Task: estimate the HSE06 on r2SCAN geometries result for an O atom (bonded to 1 In, 1 Ga and 2 Zn; 3.22 Å from the defect) at an O vacancy (charge 0; the missing O was bonded to 2 In and 2 Ga; nearest metals In at 1.6 Å, Ga at 2.0 Å, Ga at 2.4 Å, In at 2.6 Å and Zn at 2.9 Å) in amorphous InGaZnO4 (remark: such values missed their lab check; a learned potential made the glass).
Answer: ¹⁷O C_Q 2.42 MHz